DFT results

Calculations on MoTaTe4 (#187) (+2.4% isotropic strain within the (0001) plane) with DFT (LDA) yield a volume of 25.1 Å^3/atom.